Simulation summary

crystal; space group; theory; result
Ir5MnTi6; Cmmm, no. 65; r2SCAN meta-GGA; "field gradient Vzz (Mn) 0.68 ×10²¹ V/m²; field gradient's asymmetry (Mn) 0.15; quadrupole coupling size (Mn) 5.46 MHz; highest NQR line (Mn) 1.63 MHz"
Cd2NaCl5; Cmcm, no. 63; r2SCAN+rVV10; "field gradient Vzz (Na) -0.128 ×10²¹ V/m²; field gradient's asymmetry (Na) 0.49; quadrupole coupling size (Na) 0.321 MHz; highest NQR line (Na) 0.167 MHz; field gradient Vzz (Cd) 4.52 ×10²¹ V/m²; field gradient's asymmetry (Cd) 0.25"
Zn5Rh6Cr; Cmmm, no. 65; r2SCAN meta-GGA; "field gradient Vzz (Cr) 0.23 ×10²¹ V/m²; field gradient's asymmetry (Cr) 0.16; quadrupole coupling size (Cr) 0.835 MHz; highest NQR line (Cr) 0.419 MHz"
ZnPd4Fe; P4/mmm, no. 123; r2SCAN meta-GGA; "field gradient Vzz (Fe) 1.00 ×10²¹ V/m²; field gradient's asymmetry (Fe) 0.00; field gradient Vzz (Zn) -0.84 ×10²¹ V/m²; field gradient's asymmetry (Zn) 0.00; quadrupole coupling size (Zn) 2.48 MHz; highest NQR line (Zn) 0.744 MHz"
zircon-type hafnium silicate; -; r2SCAN meta-GGA; "field gradient Vzz (O) 4.70 ×10²¹ V/m²; field gradient's asymmetry (O) 0.84; quadrupole coupling size (O) 2.91 MHz; highest NQR line (O) 0.790 MHz"
Au3Pd4V2; C2/m, no. 12; r2SCAN meta-GGA; "field gradient Vzz (V) 2.40 ×10²¹ V/m²; field gradient's asymmetry (V) 0.37; quadrupole coupling size (V) 3.02 MHz; highest NQR line (V) 0.638 MHz"
InGeF3; P21/m, no. 11; r2SCAN+rVV10; "field gradient Vzz (In) -3.61 ×10²¹ V/m²; field gradient's asymmetry (In) 0.49; quadrupole coupling size (In) 67.4 MHz; highest NQR line (In) 11.0 MHz; field gradient Vzz (Ge) -19.3 ×10²¹ V/m²; field gradient's asymmetry (Ge) 0.18"
Ir2Nb5Ta; P-4m2, no. 115; r2SCAN meta-GGA; "field gradient Vzz (Ta) 14.4 ×10²¹ V/m²; field gradient's asymmetry (Ta) 0.00; quadrupole coupling size (Ta) 1108 MHz; highest NQR line (Ta) 237 MHz"
CaSr3I8; R-3m, no. 166; r2SCAN+rVV10; "field gradient Vzz (Sr) 1.44 ×10²¹ V/m²; field gradient's asymmetry (Sr) 0.12; quadrupole coupling size (Sr) 10.6 MHz; highest NQR line (Sr) 1.77 MHz; field gradient Vzz (Ca) 0.26 ×10²¹ V/m²; field gradient's asymmetry (Ca) 0.00"
CsGd(SO4)2 (cesium gadolinium sulfate); R32, no. 155; r2SCAN meta-GGA; "field gradient Vzz (Cs) 7.63 ×10²¹ V/m²; field gradient's asymmetry (Cs) 0.00; quadrupole coupling size (Cs) 0.633 MHz; highest NQR line (Cs) 0.136 MHz; field gradient Vzz (Gd) -14.1 ×10²¹ V/m²; field gradient's asymmetry (Gd) 0.00"
AgAuBr3; P-1; r2SCAN+rVV10; "field gradient Vzz (Ag) 4.19 ×10²¹ V/m²; field gradient's asymmetry (Ag) 0.84"
DyO2H2Cl; P21/m, no. 11; r2SCAN+rVV10; "field gradient Vzz (Cl) -4.27 ×10²¹ V/m²; field gradient's asymmetry (Cl) 0.58; quadrupole coupling size (Cl) 8.44 MHz; highest NQR line (Cl) 4.45 MHz"